Hf(0001) on BeO(11−20) (wurtzite structure) by r²SCAN+rVV10 with HSE06 band edges => n-SBH 4.41 eV
AlSb (100) with a TiC (100) overlayer by r²SCAN+rVV10 with HSE06 band edges (remark: this method failed a lab check: a barrier's change between two metals on one substrate) => n-SBH 1.44 eV, p-SBH 0.118 eV
CdF2 (110) with a NbRu (101) overlayer by r²SCAN+rVV10 with HSE06 band edges (remark: this method failed a lab check: a barrier's change between two metals on one substrate) => n-SBH 0.117 eV, p-SBH 5.11 eV
Ru deposited on InAlP2 (110) by r²SCAN with HSE06 band edges (remark: this method failed a lab check: a barrier's change between two contacts on one III–V crystal; this method failed a lab check: a barrier's change between two nitrides or other such compounds on Si or Ge) => n-SBH 0.919 eV, p-SBH 1.31 eV
ZrSiO4 (101) (zircon structure) covered by Cr (110) by r²SCAN+rVV10 with HSE06 band edges => n-SBH 2.23 eV
ZrSi2 deposited on Si (110), with As segregation by r²SCAN with HSE06 band edges (remark: this method failed a lab check: a barrier's change on adding atoms) => n-SBH 0.378 eV, p-SBH 0.741 eV
CdCl2 (0001) with a TaB2 (10-11) overlayer by r²SCAN+rVV10 with HSE06 band edges (remark: this method failed a lab check: a barrier's change between two metals on one substrate) => n-SBH 0.258 eV, p-SBH 4.60 eV
1L-SnSe2 contacted by Cu (111) by r²SCAN+rVV10 with HSE06 band edges (remark: this method failed a lab check: a barrier's change between two contacts, against spectra) => n-SBH 0.0345 eV, p-SBH 1.40 eV
P63/mmc Zr3Al3C5(0001) on Pnma LaInO3(110) by r²SCAN+rVV10 with HSE06 band edges (remark: this method failed a lab check: a barrier's change between two metals on one substrate) => n-SBH 1.82 eV, p-SBH 2.52 eV
CaSb2O6 (11-20) with a Mo (110) overlayer by r²SCAN+rVV10 with HSE06 band edges (remark: this method failed a lab check: a barrier's change between two metals on one substrate) => n-SBH 0.430 eV, p-SBH 4.37 eV
MgO2H2 (0001) with a NbAu2 (10-10) overlayer by r²SCAN+rVV10 with HSE06 band edges (remark: this method failed a lab check: a barrier's change between two metals on one substrate) => n-SBH 1.31 eV, p-SBH 5.23 eV
LiCl (100) with an AcH2 (111) overlayer by r²SCAN+rVV10 with HSE06 band edges (remark: this method failed a lab check: a barrier's change between two metals on one substrate) => n-SBH 2.28 eV, p-SBH 5.62 eV